Calculated properties

MoN₂W (space group No. 187), at the lattice parameters of NbMoN₂ by PET-OMat-S (machine-learned potential) → Debye temperature Θ_D from the average sound velocity 457.6 K
Al₂NiRu (space group No. 123) by DFT (PBEsol) → Debye temperature Θ_D from the average sound velocity 558.5 K
AgGaOS (space group No. 1), P1 site ordering, fraction of unlike pairs = 60% by SevenNet-0 (machine-learned potential) → Debye temperature Θ_D from the average sound velocity 219.6 K
LuZn4 (space group I4/mmm) by DFT (PBEsol) → Debye temperature Θ_D from the average sound velocity 251.1 K
Al₃As₄Ga₂P (space group No. 44) by GFN1-xTB (tight binding) → Debye temperature Θ_D from the average sound velocity 322.9 K
BaZnGe2O6 (space group R-3), on the lattice of SrZnGe2O6 by r2SCAN meta-GGA → Debye temperature Θ_D from the average sound velocity 448.1 K
Mg₄S₃Te₃Zn₂ (space group No. 156), at the lattice parameters of Cd₄Zn₂S₃Te₃ by DFT (PBEsol) → Debye temperature Θ_D from the average sound velocity 250.7 K
Hf3Si5Ge (space group C2), on the lattice of Ti3Si5Ge by r2SCAN meta-GGA → Debye temperature Θ_D from the average sound velocity 527.4 K
BaNaTe₃Y (space group No. 63), at the lattice parameters of BaYAgTe₃ by DFT (PBEsol) → Debye temperature Θ_D from the average sound velocity 206.5 K
Al₂CS (space group No. 115) by DFT (PBEsol) → Debye temperature Θ_D from the average sound velocity 665.1 K
AsHRb₂Sn (space group No. 11) by DFT (PBEsol) → Debye temperature Θ_D from the average sound velocity 155.0 K
Pb₃Rb₂Te₅ (space group No. 12), at the lattice parameters of Rb₂Ge₃Te₅ by r2SCAN meta-GGA → Debye temperature Θ_D from the average sound velocity 106.8 K